According to r2SCAN+U, tetragonal spinel Mn$_{2}$CdO$_{4}$ has a root-mean-square displacement of Cd along one axis at 0 K of 0.038 Å, a root-mean-square displacement of Mn along one axis at 0 K of 0.040 Å and a root-mean-square displacement of O along one axis at 0 K of 0.055 Å.
According to r2SCAN, ZrMgBi$_{2}$O$_{6}$ in R3 (at 300 kelvin) has a lattice contribution to the thermal conductivity parallel to a of 2.5 W/(m K), a b-axis lattice thermal conductivity of 2.5 W/(m K) and a lattice thermal conductivity κ$_{l}$ in the c direction of 2.5 W/(m K).
According to r2SCAN, ordered Ba$_{0.5}$Sr$_{1.5}$Si in Pmc2$_{1}$ has a gravimetric heat capacity at constant volume (298 K) of 0.317 J g⁻¹ K⁻¹.
At the r2SCAN with spin–orbit coupling level, holes in BaNb2O6 in Pbam shows a Seebeck coefficient at 900 K and a carrier concentration of 1e+18 cm⁻³ of 808 μV K⁻¹, a Seebeck coefficient at 900 K and a carrier concentration of 1e+19 cm⁻³ of 610 μV K⁻¹, a Seebeck coefficient at 900 K and a carrier concentration of 1e+20 cm⁻³ of 412 μV K⁻¹ and a Seebeck coefficient at 900 K and a carrier concentration of 1e+21 cm⁻³ of 218 μV K⁻¹.